Simulation summary

orthorhombic NiGa3 (Pnma)
functional: r2SCAN
EFG tensor eigenvalue V_zz for Ni: -0.84 ×10²¹ V/m²
EFG asymmetry parameter η at the Ni site: 0.13
magnitude of e²qQ/h at the Ni site: 3.31 MHz
highest Ni NQR frequency: 1.66 MHz

Fr2PuO4 (I4/mmm)
functional: r2SCAN+U
EFG tensor eigenvalue V_zz for Fr: 4.75 ×10²¹ V/m²
EFG asymmetry parameter η at the Fr site: 0.01

rhombohedral MgAs2Se4 (R-3m)
functional: r2SCAN+rVV10
EFG tensor eigenvalue V_zz for Mg: -0.154 ×10²¹ V/m²
EFG asymmetry parameter η at the Mg site: 0.00
magnitude of e²qQ/h at the Mg site: 0.743 MHz
highest Mg NQR frequency: 0.223 MHz
EFG tensor eigenvalue V_zz for As: -0.199 ×10²¹ V/m²
EFG asymmetry parameter η at the As site: 0.00

C11H9BrN4S (Pc)
functional: r2SCAN+rVV10
EFG tensor eigenvalue V_zz for S: -25.8 ×10²¹ V/m²
EFG asymmetry parameter η at the S site: 0.65
magnitude of e²qQ/h at the S site: 43.2 MHz
highest S NQR frequency: 23.1 MHz
EFG tensor eigenvalue V_zz for Br: 72.5 ×10²¹ V/m²
EFG asymmetry parameter η at the Br site: 0.09

monoclinic BaCa2CoF8 (P2/m)
functional: r2SCAN+U
EFG tensor eigenvalue V_zz for Ba: -2.03 ×10²¹ V/m²
EFG asymmetry parameter η at the Ba site: 0.68
magnitude of e²qQ/h at the Ba site: 11.6 MHz
highest Ba NQR frequency: 6.22 MHz
EFG tensor eigenvalue V_zz for Ca: 1.35 ×10²¹ V/m²
EFG asymmetry parameter η at the Ca site: 0.80

tetragonal MgZr2Al (P4/mmm)
functional: r2SCAN
EFG tensor eigenvalue V_zz for Mg: -0.94 ×10²¹ V/m²
EFG asymmetry parameter η at the Mg site: 0.00
magnitude of e²qQ/h at the Mg site: 4.51 MHz
highest Mg NQR frequency: 1.35 MHz
EFG tensor eigenvalue V_zz for Zr: 3.43 ×10²¹ V/m²
EFG asymmetry parameter η at the Zr site: 0.90

orthorhombic RbK2NaCl4 (Cmcm)
functional: r2SCAN+rVV10
EFG tensor eigenvalue V_zz for Rb: -1.84 ×10²¹ V/m²
EFG asymmetry parameter η at the Rb site: 0.24
magnitude of e²qQ/h at the Rb site: 5.95 MHz
highest Rb NQR frequency: 3.00 MHz
EFG tensor eigenvalue V_zz for K: 0.89 ×10²¹ V/m²
EFG asymmetry parameter η at the K site: 0.23

orthorhombic SrIn2 (Imma)
functional: r2SCAN
EFG tensor eigenvalue V_zz for Sr: 1.26 ×10²¹ V/m²
EFG asymmetry parameter η at the Sr site: 0.07
magnitude of e²qQ/h at the Sr site: 9.33 MHz
highest Sr NQR frequency: 1.55 MHz
EFG tensor eigenvalue V_zz for In: -2.39 ×10²¹ V/m²
EFG asymmetry parameter η at the In site: 0.49

C7H5FN3S4 (P-421m)
functional: r2SCAN+rVV10
EFG tensor eigenvalue V_zz for F: 27.8 ×10²¹ V/m²
EFG asymmetry parameter η at the F site: 0.16

CuAg6 (C2/m)
functional: r2SCAN
EFG tensor eigenvalue V_zz for Cu: -0.44 ×10²¹ V/m²
EFG asymmetry parameter η at the Cu site: 0.87
magnitude of e²qQ/h at the Cu site: 2.36 MHz
highest Cu NQR frequency: 1.32 MHz

monoclinic CaNiSn2 (P2_1/m)
functional: r2SCAN
EFG tensor eigenvalue V_zz for Ca: 1.29 ×10²¹ V/m²
EFG asymmetry parameter η at the Ca site: 0.29
magnitude of e²qQ/h at the Ca site: 1.28 MHz
highest Ca NQR frequency: 0.271 MHz
EFG tensor eigenvalue V_zz for Ni: -2.10 ×10²¹ V/m²
EFG asymmetry parameter η at the Ni site: 0.44

YPd8Ga4 (I4/mmm)
functional: r2SCAN
EFG tensor eigenvalue V_zz for Y: 1.78 ×10²¹ V/m²
EFG asymmetry parameter η at the Y site: 0.00
EFG tensor eigenvalue V_zz for Ga: 6.32 ×10²¹ V/m²
EFG asymmetry parameter η at the Ga site: 0.08
magnitude of e²qQ/h at the Ga site: 26.1 MHz
highest Ga NQR frequency: 13.1 MHz

rhombohedral Sc2Fe3Al (R-3m)
functional: r2SCAN
EFG tensor eigenvalue V_zz for Sc: 0.14 ×10²¹ V/m²
EFG asymmetry parameter η at the Sc site: 0.00
magnitude of e²qQ/h at the Sc site: 0.742 MHz
highest Sc NQR frequency: 0.159 MHz
EFG tensor eigenvalue V_zz for Fe: -6.13 ×10²¹ V/m²
EFG asymmetry parameter η at the Fe site: 0.32

monoclinic Li3LaCe2S6 (C2/m)
functional: r2SCAN
EFG tensor eigenvalue V_zz for La: 4.35 ×10²¹ V/m²
EFG asymmetry parameter η at the La site: 0.02
magnitude of e²qQ/h at the La site: 21.6 MHz
highest La NQR frequency: 4.64 MHz

monoclinic BaYBS4 (P2_1/m)
functional: r2SCAN
EFG tensor eigenvalue V_zz for B: -0.199 ×10²¹ V/m²
EFG asymmetry parameter η at the B site: 0.97
magnitude of e²qQ/h at the B site: 0.196 MHz
highest B NQR frequency: 0.112 MHz

MoO2(TeO3) (Cc)
functional: r2SCAN
EFG tensor eigenvalue V_zz for Mo: -13.4 ×10²¹ V/m²
EFG asymmetry parameter η at the Mo site: 0.42
magnitude of e²qQ/h at the Mo site: 7.11 MHz
highest Mo NQR frequency: 2.07 MHz
EFG tensor eigenvalue V_zz for Te: -45.0 ×10²¹ V/m²
EFG asymmetry parameter η at the Te site: 0.32

monoclinic Na2FeInO4 (P2/m)
functional: r2SCAN+U
EFG tensor eigenvalue V_zz for Fe: 2.30 ×10²¹ V/m²
EFG asymmetry parameter η at the Fe site: 0.14
EFG tensor eigenvalue V_zz for In: 5.31 ×10²¹ V/m²
EFG asymmetry parameter η at the In site: 0.31
magnitude of e²qQ/h at the In site: 99.2 MHz
highest In NQR frequency: 16.4 MHz

cubic Cs4RbCd3F12 (Im-3m)
functional: r2SCAN
EFG tensor eigenvalue V_zz for Cs: 3.34 ×10²¹ V/m²
EFG asymmetry parameter η at the Cs site: 0.00
magnitude of e²qQ/h at the Cs site: 0.277 MHz
highest Cs NQR frequency: 0.059 MHz
EFG tensor eigenvalue V_zz for Rb: 0.00 ×10²¹ V/m²
EFG tensor eigenvalue V_zz for Cd: -9.63 ×10²¹ V/m²

monoclinic Na2YTiS4 (P2/m)
functional: r2SCAN
EFG tensor eigenvalue V_zz for Y: 1.58 ×10²¹ V/m²
EFG asymmetry parameter η at the Y site: 0.94
EFG tensor eigenvalue V_zz for Ti: -6.89 ×10²¹ V/m²
EFG asymmetry parameter η at the Ti site: 0.79
magnitude of e²qQ/h at the Ti site: 41.2 MHz
highest Ti NQR frequency: 8.23 MHz

tetragonal Sr2RhZn5 (I4mm)
functional: r2SCAN
EFG tensor eigenvalue V_zz for Sr: -10.9 ×10²¹ V/m²
EFG asymmetry parameter η at the Sr site: 0.91
magnitude of e²qQ/h at the Sr site: 80.2 MHz
highest Sr NQR frequency: 12.4 MHz
EFG tensor eigenvalue V_zz for Rh: 1.64 ×10²¹ V/m²
EFG asymmetry parameter η at the Rh site: 0.00

orthorhombic Sc3Rh4Si4 (Immm)
functional: r2SCAN
EFG tensor eigenvalue V_zz for Rh: -7.44 ×10²¹ V/m²
EFG asymmetry parameter η at the Rh site: 0.56

Mg5NiAu6 (Immm)
functional: r2SCAN
EFG tensor eigenvalue V_zz for Ni: -0.77 ×10²¹ V/m²
EFG asymmetry parameter η at the Ni site: 0.15
magnitude of e²qQ/h at the Ni site: 3.02 MHz
highest Ni NQR frequency: 1.51 MHz

trigonal BaSrZn2Ge2 (P-3m1)
functional: r2SCAN
EFG tensor eigenvalue V_zz for Ba: -5.93 ×10²¹ V/m²
EFG asymmetry parameter η at the Ba site: 0.00
magnitude of e²qQ/h at the Ba site: 33.9 MHz
highest Ba NQR frequency: 16.9 MHz
EFG tensor eigenvalue V_zz for Sr: -0.81 ×10²¹ V/m²
EFG asymmetry parameter η at the Sr site: 0.00

tetragonal W5NiIr4 (P4/mmm)
functional: r2SCAN
EFG tensor eigenvalue V_zz for Ni: -2.21 ×10²¹ V/m²
EFG asymmetry parameter η at the Ni site: 0.00
magnitude of e²qQ/h at the Ni site: 8.66 MHz
highest Ni NQR frequency: 4.33 MHz